Simulation summary

When the reaction hfac* + HI* → Hhfac* + I* on Ru(0001) (Hhfac: hexafluoroacetylacetone (enol), hfac: hexafluoroacetylacetonate) is calculated with harmonic transition-state theory on r²SCAN+rVV10//rev-vdW-DF2 (remark: the same calculation in rev-vdW-DF2 missed its lab check on barriers; a lower minimum lies just before the saddle), the log₁₀(k1/s⁻¹), forward step, per site with θ = 1 for each adsorbed reactant, T = 200 °C is 13.0, the log₁₀(k1/s⁻¹), forward step, per site with θ = 1 for each adsorbed reactant, T = 300 °C is 13.1 and the log₁₀(k1/s⁻¹), forward step, per site with θ = 1 for each adsorbed reactant, T = 400 °C is 13.1.

We ran harmonic transition-state theory on r²SCAN+rVV10//rev-vdW-DF2 on the bimolecular surface reaction of Zn(C2H5)2F and MoF5 adsorbates to Mo(C2H5)F5 and Zn(C2H5)F adsorbates on the (110) face of molybdenum (remark: the same calculation in rev-vdW-DF2 missed its lab check on barriers; a bond is so stretched that an adsorbate may be little more than its pieces; the barrier may be far too high, as the path may not begin at the reactant's lowest pose; only an estimate, as no saddle converged; a reactant or product has no intact minimum) and found that its log₁₀(k1/s⁻¹), forward step, per site with θ = 1 for each adsorbed reactant, T = 200 °C is 1.2, its log₁₀(k1/s⁻¹), forward step, per site with θ = 1 for each adsorbed reactant, T = 300 °C is 3.2 and its log₁₀(k1/s⁻¹), forward step, per site with θ = 1 for each adsorbed reactant, T = 400 °C is 4.6.